Computed values

## monoclinic HfO₂, interstitial oxygen adjacent to interstitial oxygen, q = -1, S = 1/2, approximately C1 symmetry
r²SCAN on HSE06 geometries results
remark: this charge is never the stable one
net spin on all the Hf atoms: -0.04 electrons
net spin on all the O atoms: 1.04 electrons

## reaction Ni(CH2CHCH2)(Cp)* + H* → Ni(Cp)* + CH3CHCH2* on Ni-terminated δ-Ni2Si(100) (axes b < a < c)
harmonic transition-state theory on RPBE//rev-vdW-DF2 results
remark: only an estimate, as no saddle converged
log10 of the forward rate constant in s⁻¹ (200 °C, per site at unit coverages): 5.5
log10 of the forward rate constant in s⁻¹ (300 °C, per site at unit coverages): 6.9
log10 of the forward rate constant in s⁻¹ (400 °C, per site at unit coverages): 7.9
log10 of the backward rate constant in s⁻¹ (300 °C, per site at unit coverages): -1.6

## β-Si₃N₄ (P6₃/m), silicon on the nitrogen site adjacent to a vacancy on the nitrogen sublattice, N sites: CN = 3 to Si, d_avg = 1.73 Å, and CN = 3 to Si, d_avg = 1.74 Å, M = 1 μB (q = +1), 0 μB (q = 0), metastable at q = 0
r2SCAN meta-GGA results
remark: from an extrapolated curve; such barriers missed their lab check, and real ones can be far lower
classical capture barrier from the configuration-coordinate curves (hole capture at charge 0): 0.11 eV

## gas-phase reaction cyclo[C(CH(CH3)2)CH2CH2CH(CH3)CH2CH] → cyclo[C(CH(CH3)2)CHCH2CH(CH3)CHCH] + H2
transition-state theory on ωB97M(2)//PBE0-D3(BJ) with Lindemann falloff results
remark: the same calculation in ωB97M-V missed its lab check on main-group rates
log10 of the rate constant in s⁻¹ (300 °C, in 100 Pa of N2): -11.4